DFT results

Compound; System; Theory; Remark; Core-level C 1s binding-energy shift (relative to C bonded to 2 C in gaseous hexyne) [eV]
dried amorphous SiO2, with strained, exposed Si and 1.4 free OH per nm²; "C atom (in C6H10; bonded to 2 C, and to O of the surface) of reacted 3-hexyne (inserted into a surface Si-O bond), coverage 0.69 per nm²"; HSE06 ΔSCF on r2SCAN+rVV10 geometries; "not checked against measurements; one small patch, and a learned potential made the glass; the surface is metastable, as it has a lower form; other products may be lower"; 2.15